Simulation summary

We ran r2SCAN+rVV10 on Nb2RhCo in P4/mmm and found that its mean density of states in a window of roughly ±0.2 eV centred on E_F is 0.885 states/eV per atom.
We ran GGA-PBEsol on a neutral barium monovacancy (VBa) (site 2 of 2) in Ba3Sc2NbO9 in P-3m1, No. 164 (30-atom cell) and found that its mean density of states in a window of roughly ±0.4 eV centred on E_F is 0.736 states/eV per atom.
When a (10-11) film of MgPd6Ga8 (about 12 Å thick (on the ordered crystal's own axes), with Sn for the outermost Ga) is calculated with GGA-PBEsol, the mean density of states in a window of roughly ±0.2 eV centred on E_F is 0.351 states/eV per atom.
When the (11-20) face of LaPd2Ga in R-3m, No. 166 (6.6 Å film) is calculated with TM, the mean density of states in a window of roughly ±0.2 eV centred on E_F is 0.624 states/eV per atom.
We ran HISS on the (100) face of Ca2Rh2Sb in C2/c, No. 15 (14.4 Å film) and found that its electron work function is 3.23 eV.
When a slab model of the (100) surface of MnCo4Ni4 (about 11 Å thick (on the ordered crystal's own axes), with Pd for the outermost Ni) is calculated with GGA-PBEsol, the net magnetic moment μ is 1.34 μB per atom.
When Y2Fe2CSn2 in C2/m is calculated with HSE (remark: doubtful: it includes the strain energy of another functional's geometry), the formation energy is -0.05 eV/atom.
We ran optB88-vdW on a (10-10) film of YRhZn (about 12 Å thick (on the ordered crystal's own axes), with Pd for the outermost Rh) and found that its calculated bandgap energy is 0.00 eV.